In4 S3 (Pnnm, #58)
functional: r2SCAN meta-GGA
density-of-states mass of the electrons: 0.32 mₑ
electron mass in the lightest direction: 0.23 mₑ
electron mass in the heaviest direction: 0.31 mₑ
electrons' distance to the next band at their edge: 0.21 eV
density-of-states mass of the holes: 0.57 mₑ
hole mass in the lightest direction: 0.20 mₑ